* Pca2₁ Hf0.5Zr0.5O2 with Y on 9.38% and V on 9.38% of the cation sites, fully relaxed, single Hf13Zr13Y3V3O64 SQS: r2SCAN+rVV10 (remark: the polar phase is strongly distorted) density 7.528 g/cm³, effective polar phonon frequency 251 cm-1
* amorphous multicomponent oxide with In, Ga and Zn cations in a mole ratio of 10:1:1, O atom (bonded to 2 In, 1 Ga and 1 Zn at 1.91 to 2.40 Å), defect-free, melt-quenched sample 7: LAK on r2SCAN geometries (remark: such values missed their lab check; a learned potential made the glass) quadrupole coupling C_Q of ¹⁷O -2.38 MHz
* O vacancy with added 2 H near the interface of SiO2 on Si0.75Ge0.25(110) strained to Si, distance from interface 1 into the amorphous SiO2: 0.3 Å: DFT-r2SCAN (remark: one site in one model; a metastable level in HSE06; the passivant doesn't stay bonded at the defect; the same calculation in HSE06 missed its lab check) transition level above valence band of Si0.75Ge0.25 (+2/+1) 0.20 eV
* cubic Sc2O3, N on the O site (N_O), μ_tot(q = 0) = 1 μB, μ_tot(q = -1) = 0 μB: HISS (remark: such values missed their lab check) emission width at 0 K (electron capture at charge 0) 0.65 eV, emission width at 0 K (hole capture at charge -1) 0.64 eV